First-principles data

Within r2SCAN, an O atom (bonded to 2 In and 1 Ga; 3.22 Å from the defect) at an O vacancy (charge +2; the missing O was bonded to 2 In and 1 Ga; nearest metals In at 2.3 Å, Ga at 2.9 Å, In at 3.0 Å, Ga at 3.7 Å and Ga at 3.8 Å) in amorphous InGaZnO4 (remark: not checked against measurements; a learned potential made the glass; without the cell's charged background, about 0.2 eV higher per unit of positive charge; with the core hole its sign may differ) is found to have an initial-state O 1s binding-energy shift (relative to its element's mean in the defect-free film) of 0.09 eV and an initial-state O 1s binding-energy shift (relative to the same atom without the defect) of -0.02 eV.
Within r2SCAN, an O atom (bonded to 1 Ga and 2 Zn; to 2 Ga and 2 Zn without the defect; 2.86 Å from the defect) at an O vacancy (charge +2; the missing O was bonded to 3 Ga; nearest metals Ga at 1.7 Å, Ga at 1.9 Å, Zn at 3.1 Å, Zn at 3.3 Å and Ga at 3.4 Å) in In-Ga-Zn oxide (amorphous, 1:3:2 metal atomic ratio) (remark: not checked against measurements; a learned potential made the glass; includes a lasting rearrangement of the glass; without the cell's charged background, about 0.2 eV higher per unit of positive charge; with the core hole its sign may differ) is found to have an initial-state O 1s binding-energy shift (relative to its element's mean in the defect-free film) of -0.29 eV and an initial-state O 1s binding-energy shift (relative to the same atom without the defect) of -0.91 eV.